Calculated properties

Zr₂La₂S₇ (space group Fd3̄m) by DFT-r2SCAN -> GH 34.50 GPa, polycrystalline Young's modulus (Hill) 90.50 GPa, elastic modulus C11 131.8 GPa, elastic modulus C12 54.23 GPa, elastic modulus C44 31.92 GPa
Mo₆BaKS₆ (space group P6̄) by PET-OMAD-S (machine-learned potential) -> incompressibility 47 GPa